At the r2SCAN+rVV10 level, P6/mmm YSi2(11-20) on Pm-3n W(111) shows a work of separation of 4.24 J/m², a shortest distance across of 2.43 Å and a contact potential of -0.64 eV.